Simulation summary

We ran r²SCAN on a Ga atom (bonded to 4 O; 3.38 Å from the defect) at interstitial H (charge +1; as a hydroxyl; nearest metals Ga at 2.3 Å, Zn at 2.4 Å, Zn at 2.6 Å, In at 2.8 Å and In at 2.8 Å) in InGaZnO₄ with an amorphous structure (remark: such values missed their lab check; a learned potential made the glass; includes a lasting rearrangement of the glass; the sign means little, as η is near 1) and found that its NQCC C_Q for Ga-71 is -16.9 MHz and its quadrupolar asymmetry is 0.94.